r2SCAN + spin-orbit coupling gives hole carriers in HfZrO₄ (P2₁/c) a Seebeck coefficient at 600 K (doping 1e+18 per cm³) of 671 μV/K, a Seebeck coefficient at 600 K (doping 1e+19 per cm³) of 473 μV/K, a Seebeck coefficient at 600 K (doping 1e+20 per cm³) of 278 μV/K and a Seebeck coefficient at 600 K (doping 1e+21 per cm³) of 109 μV/K.
r2SCAN meta-GGA gives BiScO₃ (Pnma) a mean phonon frequency (Bi) of 95 cm-1, a mean phonon frequency (Sc) of 274 cm-1 and a mean phonon frequency (O) of 359 cm-1.
r2SCAN meta-GGA predicts that RbCd(CO₃)F (P-6c2) has a mean on site force constant (Rb) of 46 N/m, a mean on site force constant (Cd) of 146 N/m, a mean on site force constant (C) of 888 N/m, a mean on site force constant (O) of 390 N/m and a mean on site force constant (F) of 57 N/m.
r2SCAN meta-GGA gives Ag₂MgSiS₄ (I-42m) an energy above hull of 29 meV/atom, a cohesive energy of 3.75 eV/atom and a density of 3.80 g/cm³.